Calculated properties

With r2SCAN+rVV10, we obtain for the (10-10) surface of Na2Se2 (P63/mmc) (ending in Na (out of NaSe2) over 2 Se (out of NaSe2) and 2 Na) a surface energy of 0.39 J/m2.
With r2SCAN+U, we obtain for Mo3Fe2AgO12 (P-1) a distance to the convex hull of 19 meV per atom and a calculated density of 4.52 g/cc.
With r2SCAN+rVV10 with HSE06 band edges, we obtain for antisite rubidium on the platinum sublattice in Pt3Rb2S4 (Fmmm) (site 8e at 0.25 0.25 0) (remark: further charges may be stable) a transition level ε(−1/0) measured from the VBM of 0.64 eV and a transition level ε(−1/0) measured down from the CBM of 1.73 eV.
With r2SCAN with HSE06 band edges, we obtain for an oxygen-site vacancy in tetragonal MoBaO4 (remark: further charges may be stable) a transition level ε(0/+2) measured from the VBM of 3.57 eV, a transition level ε(0/+2) measured down from the CBM of 2.01 eV, a transition level ε(−1/0) measured from the VBM of 5.34 eV and a transition level ε(−1/0) measured down from the CBM of 0.24 eV.